DFT results

- triclinic Al₂Os₃Si₃ [P1̄]: r²SCAN average electron effective mass 0.89 mₑ
- orthorhombic ZnCd₂Se₂S [Cmc2₁]: r²SCAN+SOC r²SCAN bandgap including SOC 1.46 eV
- CsPb2F5 [I4/mmm]: r²SCAN+rVV10 shortest Pb–F bond length 2.31 Å, shortest Cs–F bond length 3.02 Å
- cubic RhCuTl₂Br₆ [Fm3̄m]: HSE06 calculated band gap E_g 1.04 eV